Simulation summary

formula & space group & case & functional & H–W bond length at the defect [Å] \\
\hline
monoclinic HfO2 & P21/c & W on Hf's site next to interstitial H, charge 0, C1 symmetry & PBEsol at r2SCAN's lattice & 1.672 \\